Calculated properties

TPSS predicts that Ru4Ca2Sr2SiGe3 (I4mm, no. 107) (remark: doubtful: it includes the strain energy of another functional's geometry) has an excess enthalpy over a mechanical mixture of P4mm SrCaRu2Ge2 and P4mm SrCaRu2Si2 of -3.347 meV per atom.